Simulation summary

r2SCAN+rVV10 gives Sn₃SrTe₄ [No. 166] a shear modulus of 28 GPa and a Young's modulus of 68 GPa.

r2SCAN meta-GGA predicts that TmCuW2O8 [P2/c] has a shear modulus of 43 GPa and a Young's modulus of 114 GPa.

r2SCAN+rVV10 gives Cr₂O₈Pt [No. 12] a shear modulus of 25 GPa and a Young's modulus of 61 GPa.

r2SCAN meta-GGA gives Y4TeS2 [R-3m] a shear modulus of 40 GPa and a Young's modulus of 102 GPa.

r2SCAN meta-GGA gives Ca₃MoO₆ [No. 14] a shear modulus of 67 GPa and a Young's modulus of 172 GPa.

r2SCAN meta-GGA predicts that Mn2Ag3 [P4/m] has a shear modulus of 34 GPa and a Young's modulus of 91 GPa.

r2SCAN meta-GGA predicts that Fe48ZnSn15 [Fmm2] has a shear modulus of 52 GPa and a Young's modulus of 138 GPa.

r2SCAN+rVV10 predicts that MoAs2Te2O10 [C2/c] has a shear modulus of 16 GPa and a Young's modulus of 39 GPa.

r2SCAN meta-GGA predicts that Ba₂GaZn [No. 11] has a shear modulus of 13 GPa and a Young's modulus of 33 GPa.

r2SCAN+rVV10 predicts that O₅Sc₂Ti [No. 36] has a shear modulus of 71 GPa and a Young's modulus of 187 GPa.

r2SCAN+rVV10 gives GaLaSe₂ [No. 166] a shear modulus of 21 GPa and a Young's modulus of 54 GPa.

GGA-PBEsol predicts that AlB2-type B₂Ti [No. 191] has a shear modulus of 269 GPa and a Young's modulus of 604 GPa. Experimentally, it has a shear modulus of 259 GPa (hexagonal, average shear modulus) and a Young's modulus of 550 GPa (C32).

r2SCAN+rVV10 predicts that Ga₂MgN₄Si [No. 121] has a shear modulus of 111 GPa and a Young's modulus of 279 GPa.

r2SCAN meta-GGA predicts that CdCu₂SnTe₄ [No. 82] has a shear modulus of 21 GPa and a Young's modulus of 54 GPa.

r2SCAN meta-GGA predicts that Mn7GaN2 [P4/mmm] has a shear modulus of 79 GPa and a Young's modulus of 194 GPa.

r2SCAN+rVV10 gives AuIn17Se27 [P1] a shear modulus of 14 GPa and a Young's modulus of 36 GPa.

r2SCAN meta-GGA gives Fe₃Ge₂ [No. 166] a shear modulus of 66 GPa and a Young's modulus of 169 GPa.

r2SCAN meta-GGA predicts that BaIn₂ [No. 74] has a shear modulus of 25 GPa and a Young's modulus of 60 GPa.

r2SCAN meta-GGA predicts that X2-O₅Sc₂Si has a shear modulus of 70 GPa and a Young's modulus of 178 GPa.

r2SCAN meta-GGA gives Cr₃SiTi₂ [No. 194] a shear modulus of 74 GPa and a Young's modulus of 197 GPa.

GGA-PBEsol gives GeSi₃Ti₂ [No. 20] a shear modulus of 113 GPa and a Young's modulus of 269 GPa.

r2SCAN meta-GGA gives La3InTe6 [Pnnm] a shear modulus of 23 GPa and a Young's modulus of 60 GPa.

r2SCAN meta-GGA gives Ho3Cu7Si4 [C2/m] a shear modulus of 70 GPa and a Young's modulus of 176 GPa.

r2SCAN meta-GGA gives Be₂MnPt [No. 225] a shear modulus of 66 GPa and a Young's modulus of 174 GPa.